First-principles data

Within BLYP, orthorhombic Hf3 N4 V1 (No. 47) (remark: doubtful) is found to have a formation enthalpy of -1.48 eV/atom.
V2B3 (Cmcm) (-1% biaxial strain in the (001) plane) was studied in r2SCAN+D3(BJ), where its electronic density of states near the Fermi level (within about 0.2 eV) equals 0.361 states/eV per atom, its strain energy Es equals 3.706 meV atom⁻¹ and its direction-averaged in-plane stress σip (positive for tension) equals -7.527 GPa.
Within RPA@r2SCAN, Sc2TeSe (R-3m) is found to have a total energy with respect to the P63/mmc structure of 56.82 meV atom⁻¹.
rhombohedral Br6 In2 K1 Lu1 (No. 146) was studied in HSE, where its calculated E_gap equals 4.27 eV.